Task: estimate the LAK on r2SCAN geometries result for an O atom (bonded to 1 In, 1 Ga and 1 Zn; to 2 In, 1 Ga and 1 Zn without the defect; 2.23 Å from the defect) at an O vacancy holding one H (charge -1; as H on metal; the missing O was bonded to 1 In and 2 Ga; nearest metals Ga at 1.7 Å, Ga at 1.8 Å, In at 2.5 Å, Ga at 3.4 Å and Zn at 3.4 Å) in a-InGaZnO$_4$ cooled at a rate of 270 × 10¹² K/s (remark: such values missed their lab check; a learned potential made the glass; metals trap two of the electrons, and in HSE06 such forms are almost never as stable as charge +1; includes a lasting rearrangement of the glass).
Answer: C_Q(¹⁷O) 5.36 MHz